Simulation summary

Within r²SCAN, orthorhombic ordered Hf0.5Ti0.5Nb7 (Cmmm, No. 65) is found to have a dNN(Nb–Nb) of 2.76 Å, a NN Hf–Nb separation of 2.89 Å and a NN Ti–Nb separation of 2.89 Å.